DFT results

Compound; Case; Theory; Remark; Result
bare Mo(110) surface; "reaction [C4H9S]* + MoOCl4 → Cl* + [C4H9S]MoOCl3* at a full inhibitor layer of butanethiol (bound by BuSH → C4H9S* + ½ H2; 5.9 per nm²), 1.54 nm² supercell"; optB88-vdW//r²SCAN+rVV10; "not checked against measurements; the top may be a constrained point on the way into the layer"; apparent activation energy relative to the separated reactants 0.37 eV
a-SiOC (9 at.% C, H-free, Si42C10O64 supercell); reaction Si-C + H2O → Si-OH + H-C of one molecule with one Si-C bond, one 1.94 Å bond chosen for a low-energy saddle point, first shell 3 O + 1 C around the attacked Si and 4 Si around the leaving C, whose remaining bonds make angles of 106°, 110° and 114° with that bond; r²SCAN+rVV10; "barely checked against measurements; the glass is a bond-switching model; probably about 0.2 eV too low, to judge by coupled cluster on molecules"; "relative TS energy ΔETS (w.r.t. the gas-phase reactant and guest-free glass) 0.42 eV; ETS − E(lowest state of the molecule beside the bond) 1.02 eV"
amorphous Si3N4 with 4.3×10¹⁴ cm⁻² NH2 and 4.3×10¹⁴ cm⁻² NH; "reaction [C4H7O2]* + Hf(NMe2)4 → NMe2* + [C4H7O2]Hf(NMe2)3 (Hf(NMe2)4 = tetrakis(dimethylamido)hafnium) at a full inhibitor layer of butanoic acid (bound by nPrCOOH + NH2* → C4H7O2* + NH3; 4.3 per nm²), 1.16 nm² supercell"; HSE06-D3(BJ)//r²SCAN+rVV10; "not checked against measurements; from a constrained structure, not a true saddle; its edge-sharing tetrahedra may be unusually reactive; one patch of a glass that a learned potential made; the slab has a lower form"; "apparent activation energy relative to the separated reactants 4.32 eV; Ea from the adsorbed state 5.09 eV"
bare Ru(0001); "reaction HfCl4 → HfCl3* + Cl* at a full inhibitor layer of acetic acid (bound by AcOH → C2H3O2* + ½ H2; 7.6 per nm²), less one molecule per cell,, 1.57 nm² cell"; rev-vdW-DF2//r²SCAN+rVV10; "not checked against measurements; the inhibitors move aside, over an unknown barrier"; "apparent activation energy relative to the separated reactants -0.01 eV; Ea from the adsorbed state 0.81 eV; ΔETS = ETS(with inhibitor) − ETS(without inhibitor), best site on each surface 2.31 eV; energy change of reaction from isolated reactants to adsorbed products -1.34 eV"
amorphous Al2O3 with 7.2 OH per nm²; "reaction [C4H12NSi]* + Mo(cht)(CO)3 → [C4H12NSi]Mo(cht)(CO)2* + CO (Mo(cht)(CO)3 = tricarbonyl(cycloheptatriene)molybdenum) at a full inhibitor layer of bis(dimethylamino)dimethylsilane (bound by SiMe2(NMe2)2 + H* → SiC4H12N* + C2H7N; 1.8 per nm²), less one molecule per cell,, 1.11 nm² cell"; r²SCAN+rVV10; "not checked against measurements; from a constrained structure, not a true saddle; one patch of a glass that a learned potential made; the constraint may raise the top; the slab has a lower form"; "apparent activation energy relative to the separated reactants 0.68 eV; Ea from the adsorbed state 1.83 eV"
bare Cu(111); "reaction MoO2Cl2 → MoO2Cl* + Cl* at a full inhibitor layer of pyridine (bound by pyridine → C5H4N* + ½ H2; 4.7 per nm²), 1.48 nm² cell"; r²SCAN+rVV10; "not checked against measurements; the inhibitors move aside, over an unknown barrier"; "apparent activation energy relative to the separated reactants 0.39 eV; ΔETS = ETS(with inhibitor) − ETS(without inhibitor), best site on each surface 1.75 eV; energy change of reaction from isolated reactants to adsorbed products -0.70 eV"
non-crystalline SiO2 with 4.1 surface OH groups per square nanometer; "reaction MoOF4 → MoOF3* + F* at a full inhibitor layer of (dimethylamino)trimethylsilane (bound by SiMe3(NMe2) + H* → SiC3H9* + C2H7N; 2.8 per nm²), less one molecule per cell,, 1.45 nm² supercell"; rev-vdW-DF2//r²SCAN+rVV10; "not checked against measurements; an unconfirmed saddle; one patch of a glass that a learned potential made; the slab has a lower form"; "apparent activation energy relative to the separated reactants 0.24 eV; Ea from the adsorbed state 0.87 eV; ΔETS = ETS(with inhibitor) − ETS(without inhibitor), best site on each surface 0.30 eV"
non-crystalline HfO2 with 6.7 surface OH groups per square nanometer; "reaction [C6H5N]H* + Ru(EtCp)2 → [C6H5N]Ru(EtCp)* + EtCpH (Ru(EtCp)2 = bis(ethylcyclopentadienyl)ruthenium) at a full inhibitor layer of aniline (bound by aniline + OH* → C6H6N* + H2O; 4.2 per nm²), less one molecule per cell,, 1.19 nm² supercell"; r²SCAN+rVV10; "not checked against measurements; one patch of a glass that a learned potential made"; "apparent activation energy relative to the separated reactants 2.08 eV; Ea from the adsorbed state 2.87 eV; energy change of reaction from isolated reactants to adsorbed products 1.57 eV; overall reaction energy, separated reactants to separated products 1.90 eV"
TiN(111), with a full layer of O in the places of the next N, and H on one O in three, carrying the product of O-H* + MoCl5 → O-MoCl4* + HCl; reaction MoCl4* + H2 → MoHCl3* + HCl, 0.93 nm² cell; optB88-vdW//r²SCAN+rVV10; "not checked against measurements; a higher saddle may lie on the way; an unconfirmed saddle; the precursor's own reaction is doubtful"; apparent activation energy relative to the separated reactants 0.96 eV
bare W(110) surface; "reaction Mo(C6H6)2 → C12H11Mo* + H* (by C-H scission) at a full inhibitor layer of bis(dimethylamino)dimethylsilane (bound by SiMe2(NMe2)2 → SiC4H12N* + C2H6N*; 1.3 per nm²), 1.48 nm² supercell"; rev-vdW-DF2//r²SCAN+rVV10; "not checked against measurements; a structure isn't fully relaxed; the inhibitors move aside, over an unknown barrier"; "apparent activation energy relative to the separated reactants 0.67 eV; ΔETS = ETS(with inhibitor) − ETS(without inhibitor), best site on each surface 3.86 eV; energy change of reaction from isolated reactants to adsorbed products 0.11 eV"
AlN(0001), with NH2 on three in four of the top Al atoms and NH3 on the rest, carrying the product of N-H* + RuO4 → N-RuO3(OH)*; reaction RuO3(OH)* + H2 → RuHO2(OH)2*, 1.00 nm² supercell; rev-vdW-DF2//r²SCAN+rVV10; "not checked against measurements; the polar slab has an unscreened field; the reference surface relaxed to a lower form; the surface rearranged as it relaxed"; "apparent activation energy relative to the separated reactants 2.02 eV; largest local barrier along the path, from an on-path minimum 2.08 eV"